a free-standing (110) film of 8 cation layers cut from monoclinic (P21/c) HfO2, with 4 H2O taken up on each face per 38 Å² cell; one-shot HSE06 on r2SCAN+rVV10 orbitals and geometries (remark: not checked against measurements; some molecules are loosely bound and turn easily; sensitive to the arrangement of H; the k-mesh can miss a band edge); ionisation energy (mean of both faces) 7.46 eV; depth of the conduction band minimum below the vacuum level, averaged over both faces 1.50 eV; theoretical band gap (counting any surface states) 5.97 eV
zinc-blende gallium(III) arsenide, hydrogen–vacancy defect pair (Hᵢ–V_Ga), charge 0, spin 1, about Cs symmetry, nucleus: As with 4 Ga at 2.45 to 2.48 Å, 4.08 Å from the atom with the most spin, mean of 2 alike; DD-PBE0 on HSE06 geometries (remark: the ground state is unsure); ⁷⁵As nuclear quadrupole coupling constant 12.8 MHz; atomic spin population (Voronoi partitioning) 0.044 electrons
amorphous WO₃, OH coverage 4.1 nm⁻² (native WOx model), reaction OH* + AcOH → OAc* + H2O (AcOH = acetic acid), 1.46 nm² cell; optB88-vdW//r2SCAN+rVV10 (remark: r2SCAN+rVV10 missed its lab check on barriers; from a constrained structure, not a true saddle; one patch of a glass that a learned potential made); barrier height measured from the adsorbed state 1.19 eV; transition-state energy referenced to the reactants at infinite separation 0.00 eV
decomposition of chemisorbed or physisorbed TiHF to surface-bound TiF and H on N/Ti-terminated TiN(100); RPBE//rev-vdW-DF2; forward activation barrier from the adsorbed reactant 1.57 eV
Ti substituting for Sc at the Σ5 (310)[001] symmetric tilt grain boundary in L12 Al3Sc, 1.89 solute atoms per nm²; PBEsol + Landauer transport (remark: the same calculation in r2SCAN missed its lab check on pure metals' clean boundaries; may not be converged); solute-induced increase in specific grain boundary resistance -0.050 fΩ m²; AR 1.71 fΩ m²; mean electron reflection probability 49.8 %; ballistic Landauer conductance per unit area 0.2914 ×10¹⁵ S/m²
TMA on the clean Co(0001) surface, coverage 1.19 per nm², reacted: split into AlCH3 (on Co) and 2 × CH3 (on Co), 2 Al-C bonds opened; r2SCAN+rVV10; net atomic (Bader) charge on the original adsorbate atoms 0.23 e; work function change upon adsorption -1.04 eV; absolute Hirshfeld spin moment of the adsorbate 0.13 Bohr magnetons
otherwise H-passivated Si(001)-2×1 surface, reaction Si3H8(g) → SiH(SiH3)2* + H* (dissociative adsorption) at neighbouring atoms of two dimers in one row (bare Si and bare Si), 2.36 nm² cell; transition-state theory on RPBE//r2SCAN+rVV10 (remark: r2SCAN+rVV10 missed its lab check on barriers; the saddle may be that of another motion); log₁₀ of the rate of crossing the barrier from the gas, per free site, in s⁻¹, at p = 1 Torr and T = 400 °C -1.0; log₁₀ of the rate of crossing the barrier from the gas, per free site, in s⁻¹, at p = 1 Torr and T = 600 °C -0.5; log₁₀ of the rate of crossing the barrier from the gas, per free site, in s⁻¹, at p = 1 Torr and T = 800 °C -0.2; log₁₀ of the rate of crossing the barrier from the gas, per free site, in s⁻¹, at p = 1 Torr and T = 1000 °C 0.0
Pb₂ZrTiO₆ (PZT 50/50) (space group R3m), carbon substituting for oxygen (C_O), on the 9b site with 1 Zr + 1 Ti + 1 Pb neighbours at a mean 2.19 Å, in the growth that favours it most, with chemical potentials relative to the elements of -0.09 eV for C and -2.49 eV for O; r2SCAN with HSE06 band edges (remark: an unsure finite-size correction; not checked against measurements); E_f(q = +6, EF = E_VBM) -8.76 eV; midgap formation energy 2.88 eV